compound & symmetry & system & functional & remark & result \\
\hline
p(2×2)-reconstructed clean Ge(100) with buckled dimers & - & one impact of a neutral 15 eV Ar atom, incident along the normal, on a line that passes 1.00 Å from Ge 1.6 Å below the top and 1.57 Å from Ge 3.0 Å below the top, slab at 0 K & r²SCAN molecular dynamics & not checked against measurements; one trajectory, not a mean & kinetic energy of the reflected argon atom 3.91 eV; final-to-initial energy ratio of scattered Ar 26.1 %; exit angle of the scattered Ar from the surface normal 34 °; angular deflection of the scattered argon from its initial direction 146 ° \\
amorphous HfAl$_{2}$O$_{5}$ with one added K atom & - & Fermi level at mid-gap & r²SCAN+rVV10 on r²SCAN geometries & not checked against measurements; a learned potential made the glass & energetically favoured charge state 1 e \\
In-Zn-O in the amorphous phase (In:Zn at. ratio 1:5) & - & O atom (bonded to 4 Zn; 2.23 Å from the defect) at an O vacancy holding one H (charge +1; as H on metal; the missing O was bonded to 4 Zn; nearest metals Zn at 1.9 Å, Zn at 2.0 Å, Zn at 2.1 Å, Zn at 3.1 Å and Zn at 3.1 Å) & r2SCAN & not checked against measurements; a learned potential made the glass; without the cell's charged background, about 0.2 eV higher per unit of positive charge; with the core hole its sign may differ & initial-state O 1s binding energy relative to the average for oxygen in the defect-free film 0.06 eV; O 1s BE shift (initial state only, same atom, defective minus pristine) 0.17 eV \\
Si-substituted rutile GeO$_{2}$ (P42/mnm) ([Si] = 7.5×10²⁰ cm⁻³, 2.08% of Ge sites) & - & periodic array of neutral dopants, at the undoped r2SCAN lattice, no spin-orbit coupling & LAK on r²SCAN geometries & not checked against measurements & dopant-induced VB edge shift (host-core reference) 0.015 eV; fraction of spectral weight preserved at the valence band edge 99 %; silicon character of the valence band edge 0.0 %; doping-induced conduction band edge shift (aligned at the host cores) 0.011 eV; CBM spectral weight 100 %; silicon character of the conduction band edge 0.6 % \\
alpha-cristobalite SiO$_{2}$ (101) surface carrying 4.9 × 10¹⁴ single silanols/cm² & - & band of the O-H stretch of hydrogen-bonded OH bonded to Si (one mode per cell) at the reacting site after the step O-MoCl3(OH)* + H2O → O-MoCl2(OH)2* + HCl (earlier: MoCl5 binds at O-H and loses Cl as HCl, then H2O replaces the grafted group's Cl with OH, releasing HCl), 1.6 nm² cell & r²SCAN+rVV10 & not checked against measurements; the product may have lower forms & IR intensity per cell with the field normal to the surface 170 km/mol \\
cubic Si & #227 & calcium interstitial at the extrinsic Frank partial, Burgers vector 1/3⟨111⟩, line along ⟨110⟩, fault plane (111), core structure: 5/7 ring, with every atom fourfold, one defect per 15.4 Å of line & r2SCAN & - & nearest-neighbour distance of Ca in the bulk, charge state +2 2.58 Å; Löwdin charge of Ca in the bulk, charge state +2 1.78 e \\
Ti–O bond cleavage by HF in the titanium silicate cluster model Ti(OSiH$_{3}$)$_{2}$(OH)-OSiH$_{3}$ in aqueous solution & - & 3 further explicit waters, etchant at 1 mol/L, a path on which the metal first binds the new group & ωB97M-V/SMD//B3LYP-D4 & this method missed its lab check; the change with temperature is unreliable; the metal has fewer neighbors than in many solids, so may react far more easily than its film; the metal may hold too few waters; ωB97M-V's barriers on metals are below measured ones; forms with a further bridge, which can be much lower, were left out & maximum Gibbs energy rise from the reactants or any minimum to a later transition state at 80 °C 53.1 kJ mol⁻¹; log10 of the Eyring rate constant per bond (s⁻¹) at 80 °C and 1 M etchant 5.0 \\
H interstitial near the Al$_{2}$SiO$_{5}$/GaN(0001) interface & - & 3.9 Å into the GaN from interface 1, the Ga face, (0001), of GaN against Al2SiO5, bonded to 1 N at charge +1, bonded to 3 Ga at charge -1 & TASK & one site in one model; shallow levels aren't counted; its depth differs with its charge & energetically favoured charge state with E$_{F}$ at the top of the GaN valence band 1 e; most stable defect charge when the Fermi energy is at the bottom of the GaN conduction band -1 e \\
reaction Rh(EtCp)(cod)* + O* → Rh(EtCp)* + cyclo[CH(O)CH2CH2CHCHCH2CH2CH]* on Rh(211) precovered with 7.9 O per nm² & - & 1.78 nm² cell, cod: 1,5-cyclooctadiene & rev-vdW-DF2 & this method missed its lab check on clean surfaces' barriers; the layer rearranges into a higher form than its reference, and a lower one may exist; the barrier may be too high, as the path starts above the reactants' lowest state; only an estimate, as no saddle converged & E$_{a}$ relative to separately adsorbed reactants 2.22 eV \\
reaction Cu(P(CH3)3)(Cp)* → Cu(Cp)* + P(CH3)3* on Al-terminated θ-CuAl2(001) precovered with 2.7 CH3CH(CH2)CH3 per nm² & - & 1.83 nm² cell & rev-vdW-DF2 & this method missed its lab check on clean surfaces' barriers; the surface itself rearranges; a bond is so stretched that an adsorbate may be little more than its pieces; the layer rearranges into a higher form than its reference, and a lower one may exist; the search may have missed a lower arrangement of the layer & activation energy (E$_{a}$) relative to the adsorbed reactant state 0.35 eV \\
bare W(110) surface & - & N atom (in C8H21N2Si; bonded to 2 C and Si, and to W of the surface) of reacted SiH2(NEt2)2 (split into C8H21N2Si (on W) and H (on W)), coverage 0.67 per nm² & PBEsol ΔSCF on r²SCAN+rVV10 geometries & not checked against measurements; other products may be lower & core-level N 1s binding-energy shift (relative to N bonded to 2 C and Si in gaseous SiH2(NEt2)2, after adding the adsorbate-free surface's work function) 0.38 eV \\
reaction MoH2(EtCp)2* + O* → MoH2(EtCp)* + cyclo[C(CH2CH3)(O)CHCHCHCH]* on Mo(110) precovered with 9.1 O per nm² & - & 1.75 nm² cell & harmonic transition-state theory on r²SCAN+rVV10//rev-vdW-DF2 & the same calculation in rev-vdW-DF2 missed its lab check on clean surfaces' barriers; an adsorbate's ring lies on the surface, and has nearly left its metal; the barrier may be too low, as DFT didn't follow the whole path; DFT didn't follow the whole path; may be too fast, as any rise to the separated fragments isn't counted & log10 of the site-normalized forward rate constant in s⁻¹ at unit coverages, 200 °C -9.5; log10 of the site-normalized forward rate constant in s⁻¹ at unit coverages, 300 °C -5.8; log10 of the site-normalized forward rate constant in s⁻¹ at unit coverages, 400 °C -3.2 \\